Computed values

Al_In with added H near the a-Al2O3/a-In3GaZn2O8 interface, 0.1 Å into the amorphous Al2O3 from interface 1 | r2SCAN meta-GGA (remark: one site in one model; one charge is only metastable; the glass itself may hold the carrier; its depth differs with its charge; the same calculation in HSE06 missed its lab check) | defect level (+3/+2) above EV of a-In3GaZn2O8: -0.03 eV
O-deficient site (V_O) with added N close to the a-HfO2/a-In3GaZn2O8 interface, 6.4 Å into the amorphous In3GaZn2O8 from interface 1 | TASK (remark: one site in one model; a metastable level in HSE06; the glass itself may hold the carrier; includes a wider rearrangement of the stack; the same calculation in HSE06 missed its lab check) | defect level (+2/+1) above EV of a-In3GaZn2O8: 1.44 eV | defect level (+1/0) above EV of a-In3GaZn2O8: 0.04 eV